First-principles data

We ran r2SCAN+DMFT at 600 K, paramagnetic on ZnTi6N4 [P63/mmc] (double counting: following, bands: r2scan, kelvin: 600) and found that its paramagnetic DMFT band gap is 0.0 eV, its mass renormalisation factor within DMFT is 1.18, its DMFT-calculated electronic heat capacity coefficient per f.u. is 16.6 mJ/(mol K²), its long-lived local magnetic moment (DMFT) is 0.12 μB and its DMFT instantaneous local magnetic moment is 1.526 μB.